With r2SCAN, we obtain for SrZrV2O8 (space group P-3m1, no. 164) a distance to the next valence band of 0.12 eV. With r²SCAN+rVV10, we obtain for C18H15N3O (space group P21) a distance to the next valence band of 0.07 eV. Calculations on RbAsCl6 (space group F-43m, no. 216) with r²SCAN+rVV10 yield a distance to the next valence band of 0.00 eV. With r²SCAN+rVV10, we obtain for Cs3TbY2S6 (space group C2/m, no. 12) a distance to the next valence band of 0.00 eV. With r²SCAN+rVV10, we obtain for C18H12CuKN2O2 (space group P-1) a distance to the next valence band of 0.02 eV. With r2SCAN, we obtain for NaRhGeO4 (space group Imma) a distance to the next valence band of 0.00 eV. With r²SCAN+rVV10, we obtain for C17H13BrClNO (space group P-1) a distance to the next valence band of 0.02 eV. Calculations on Fr3Ag3As2 (space group R-3m, no. 166) with r²SCAN+rVV10 yield a distance to the next valence band of 0.02 eV. Calculations on La3ScS6 (space group P21/m) with r²SCAN+rVV10 yield a distance to the next valence band of 0.29 eV. With r2SCAN, we obtain for ramsdellite titania (space group Pnma, no. 62) a distance to the next valence band of 0.09 eV. Calculations on GaBrCl (space group C2/m) with r²SCAN+rVV10 yield a distance to the next valence band of 0.16 eV. Calculations on Cu2ZrTeS2 (space group C2/m) with r2SCAN yield a distance to the next valence band of 0.23 eV. Calculations on Nd3Si2S8Br (space group C2/c, no. 15) with r2SCAN yield a distance to the next valence band of 0.00 eV. With r²SCAN+rVV10, we obtain for C6H14MgN8O14 (space group P-1, no. 2) a distance to the next valence band of 0.00 eV. Calculations on Y4Ti3O12 (space group P-1) with r2SCAN yield a distance to the next valence band of 0.05 eV. With r²SCAN+rVV10, we obtain for CsAgZrSeS2 (space group P21/m, no. 11) a distance to the next valence band of 0.58 eV.